Computed values

At the PBE0-D3(BJ) on r²SCAN+rVV10 geometries level, the reaction Ca-O + HF → Ca-F + H-O of one molecule with one Ca-O bond in amorphous CaMgSi2O6 (at one 2.36 Å bond picked as typical, with the attacked Ca bonded to 6 O, and the leaving O to 1 Si, 1 Mg and 1 Ca at angles of 104° and 129° to the bond) (remark: a learned potential made the glass; the attacked bond doesn't fully break) shows a calculated E_LUMO − E_HOMO at Γ for the TS cell of 6.27 eV and a calculated Γ-point electronic gap of the cell in the reaction's final state of 6.27 eV.
According to r²SCAN+rVV10, the reaction Ge-O + HCl → Ge-Cl + H-O of one molecule with one Ge-O bond in GeO2 with an amorphous structure (at one 1.74 Å bond picked for a low product, with the attacked Ge bonded to 4 O, and the leaving O to 2 Ge at an angle of 136° to the bond) (remark: a learned potential made the glass) has a calculated electronic gap of the cell at k = 0 before the gas molecule enters of 3.92 eV and a calculated Γ–Γ gap of the periodic cell at the reactant-complex geometry of 3.51 eV.